DFT results

Mo((CH3)3CN)2Cl2 adsorbed on Mo(110) precovered with 14.3 Zn per nm² (1.75 nm² cell) was studied in rev-vdW-DF2 (remark: an adsorbed state may be short-lived), where its shortest interfacial Mo–Zn bond, adsorbate Mo to surface Zn equals 2.60 Å, its shortest interfacial N–Zn bond, adsorbate N to surface Zn equals 2.15 Å, its shortest interfacial Cl–Zn bond, adsorbate Cl to surface Zn equals 2.32 Å, its maximum C-C bond length within the adsorbate equals 1.54 Å, its longest molybdenum-nitrogen bond length in the adsorbate equals 1.83 Å and its longest carbon-nitrogen bond length in the adsorbate equals 1.48 Å.